Simulation summary

Ca2ZrSnP3N in Pm
functional: MACE-MPA-0 (machine-learned potential)
mean atomic volume: 20.3 Å3/atom